Relaxed structures from a DFT study of the reaction Ir(EtCp)(chd)* → Ir(cyclo[C(CHCH3)CHCHCHCH])(chd)* + H* on Ir(111) precovered with 5.6 NH per nm²

They can include metastable forms and reference structures, such as a clean host or a free molecule. Learned potentials proposed many of the starting structures, and made any amorphous part.

A slab (H9Ir150N9), relaxed in rev-vdW-DF2 with the first 100 atoms held:
168
Lattice="13.643 0 0 -6.8215 11.8152 0 0 0 32.5" pbc="T T F"
Ir 1.364 0.788 6
Ir 4.093 0.788 6
Ir 6.821 0.788 6
Ir 9.55 0.788 6
Ir 12.279 0.788 6
Ir 0 3.151 6
Ir 2.729 3.151 6
Ir 5.457 3.151 6
Ir 8.186 3.151 6
Ir 10.914 3.151 6
Ir -1.364 5.514 6
Ir 1.364 5.514 6
Ir 4.093 5.514 6
Ir 6.822 5.514 6
Ir 9.55 5.514 6
Ir -2.729 7.877 6
Ir 0 7.877 6
Ir 2.729 7.877 6
Ir 5.457 7.877 6
Ir 8.186 7.877 6
Ir -4.093 10.24 6
Ir -1.364 10.24 6
Ir 1.364 10.24 6
Ir 4.093 10.24 6
Ir 6.822 10.24 6
Ir 0 0 8.228
Ir 2.729 0 8.228
Ir 5.457 0 8.228
Ir 8.186 0 8.228
Ir 10.914 0 8.228
Ir -1.364 2.363 8.228
Ir 1.364 2.363 8.228
Ir 4.093 2.363 8.228
Ir 6.822 2.363 8.228
Ir 9.55 2.363 8.228
Ir -2.729 4.726 8.228
Ir 0 4.726 8.228
Ir 2.729 4.726 8.228
Ir 5.457 4.726 8.228
Ir 8.186 4.726 8.228
Ir -4.093 7.089 8.228
Ir -1.364 7.089 8.228
Ir 1.364 7.089 8.228
Ir 4.093 7.089 8.228
Ir 6.821 7.089 8.228
Ir -5.457 9.452 8.228
Ir -2.729 9.452 8.228
Ir 0 9.452 8.228
Ir 2.729 9.452 8.228
Ir 5.457 9.452 8.228
Ir 0 1.575 10.456
Ir 2.729 1.575 10.456
Ir 5.457 1.575 10.456
Ir 8.186 1.575 10.456
Ir 10.914 1.575 10.456
Ir -1.364 3.938 10.456
Ir 1.364 3.938 10.456
Ir 4.093 3.938 10.456
Ir 6.822 3.938 10.456
Ir 9.55 3.938 10.456
Ir -2.729 6.301 10.456
Ir 0 6.301 10.456
Ir 2.729 6.301 10.456
Ir 5.457 6.301 10.456
Ir 8.186 6.301 10.456
Ir -4.093 8.665 10.456
Ir -1.364 8.665 10.456
Ir 1.364 8.665 10.456
Ir 4.093 8.665 10.456
Ir 6.821 8.665 10.456
Ir -5.457 11.027 10.456
Ir -2.729 11.027 10.456
Ir 0 11.027 10.456
Ir 2.729 11.027 10.456
Ir 5.457 11.027 10.456
Ir 1.364 0.788 12.684
Ir 4.093 0.788 12.684
Ir 6.821 0.788 12.684
Ir 9.55 0.788 12.684
Ir 12.279 0.788 12.684
Ir 0 3.151 12.684
Ir 2.729 3.151 12.684
Ir 5.457 3.151 12.684
Ir 8.186 3.151 12.684
Ir 10.914 3.151 12.684
Ir -1.364 5.514 12.684
Ir 1.364 5.514 12.684
Ir 4.093 5.514 12.684
Ir 6.822 5.514 12.684
Ir 9.55 5.514 12.684
Ir -2.729 7.877 12.684
Ir 0 7.877 12.684
Ir 2.729 7.877 12.684
Ir 5.457 7.877 12.684
Ir 8.186 7.877 12.684
Ir -4.093 10.24 12.684
Ir -1.364 10.24 12.684
Ir 1.364 10.24 12.684
Ir 4.093 10.24 12.684
Ir 6.822 10.24 12.684
Ir 0.007 0.008 14.907
Ir 5.449 0.011 14.902
Ir 10.916 0.013 14.897
Ir -1.358 2.358 14.901
Ir 1.372 2.374 14.911
Ir 4.094 2.353 14.927
Ir 6.822 2.371 14.883
Ir 9.544 2.364 14.906
Ir -0.01 4.722 14.907
Ir 2.722 4.718 14.922
Ir 5.459 4.723 14.889
Ir 8.187 4.724 14.898
Ir 10.914 4.724 14.925
Ir -1.363 7.094 14.921
Ir 1.356 7.087 14.883
Ir 4.084 7.083 14.89
Ir 6.827 7.086 14.885
Ir 9.549 7.079 14.887
Ir -5.448 9.449 14.92
Ir -2.741 9.448 14.904
Ir -0.014 9.454 14.933
Ir 2.726 9.456 14.884
Ir 5.465 9.451 14.894
Ir -4.082 11.812 14.908
Ir 1.348 11.81 14.904
Ir 8.208 1.557 17.113
Ir 4.1 3.946 17.118
Ir 9.482 3.96 17.131
Ir -2.7 6.281 17.117
Ir 0.026 6.321 17.142
Ir 2.783 6.339 17.136
Ir 5.412 6.334 17.062
Ir 1.417 8.696 17.074
Ir 4.103 8.653 17.064
Ir 6.772 8.696 17.136
Ir -5.445 11.016 17.119
Ir -2.735 11.022 17.148
Ir 2.78 11.004 17.07
Ir 5.423 11.004 17.065
Ir 10.891 1.508 17.153
Ir 2.757 1.553 17.151
Ir -1.421 3.972 17.232
Ir 6.858 4.003 17.174
Ir 8.141 6.242 17.17
Ir 0.074 10.999 17.247
Ir -0.02 1.491 17.252
Ir 5.414 1.596 17.292
Ir 1.447 3.955 17.254
Ir -1.292 8.613 17.253
Ir -4.145 8.693 17.277
N 1.439 0.71 18.444
N 6.908 0.818 18.431
N 10.791 3.103 18.4
N -0.004 3.151 18.403
N 5.466 3.279 18.435
N 1.419 5.629 18.426
N -2.724 7.795 18.428
N 8.053 7.82 18.414
N -1.384 10.249 18.418
H -0.018 3.139 19.428
H 10.788 3.106 19.424
H 1.431 5.647 19.45
H 8.027 7.822 19.438
H -1.377 10.248 19.444
H 1.426 0.694 19.468
H 6.954 0.823 19.455
H 5.455 3.304 19.458
H -2.716 7.761 19.452
